Computed values

formula	space group	method	elastic stiffness c44 [GPa]	Poisson's ratio (Voigt–Reuss–Hill average)	longitudinal acoustic velocity (polycrystalline average) [km s⁻¹]	polycrystalline shear wave velocity [km s⁻¹]	Debye temperature (elastic) [K]
tetragonal ScVSb	I4/mmm, No. 139	PET-MAD-S 1.6 (machine-learned potential)	37.61	0.297	4.805	2.583	318.3
tetragonal Ti₃NbCo₂	P4/mmm, No. 123	PET-OMat-S (machine-learned potential)	59.38	0.367	5.569	2.550	349.5